We ran r2SCAN with half a core hole on an O atom (neighbours Ga at 1.84 Å (which has 5 O), Ga at 1.87 Å (5 O), In at 2.09 Å (4 O)) in amorphous InGaZnO4 of low density (4.75 g/cm³) (defect-free, quenched sample 7, 1 eV broadening, energy scale calibrated to ZnO's measured peak) (remark: such values missed their lab check; a learned potential made the glass) and found that its E_onset (O K-edge, σ = 0.25 Mb) is 532.03 eV, its center of gravity of the O K-edge absorption from 528 to 548 eV is 539.47 eV, its energy position of peak 1 of 3 in the O K-edge X-ray absorption near-edge structure is 535.2 eV, its O K-edge NEXAFS peak energy (2nd peak out of 3) is 539.8 eV and its energy of the 3rd of 3 absorption maxima at the oxygen K edge is 544.9 eV.
We ran r2SCAN with a full core hole on an O atom (of a hydroxyl; neighbours In at 2.11 Å (which has 6 O), Zn at 2.13 Å (5 O); H at 1.008 Å; 1.01 Å from the defect) at interstitial H (charge +1; as a hydroxyl; nearest metals In at 2.5 Å, In at 2.6 Å, Zn at 2.6 Å, In at 2.7 Å and Zn at 2.7 Å) in amorphous In-Ga-Zn oxide (In:Ga:Zn = 5:1:3) (1 eV broadening, energy scale calibrated to ZnO's measured peak) (remark: such values missed their lab check; a learned potential made the glass) and found that its E_onset (O K-edge, σ = 0.25 Mb) is 532.98 eV, its center of gravity of the O K-edge absorption from 528 to 548 eV is 539.36 eV, its energy position of peak 1 of 4 in the O K-edge X-ray absorption near-edge structure is 534.5 eV, its O K-edge NEXAFS peak energy (2nd peak out of 4) is 536.1 eV, its energy of the 3rd of 4 absorption maxima at the oxygen K edge is 538.6 eV and its photon energy of the 4th of 4 absorption maxima at the oxygen K edge is 540.2 eV.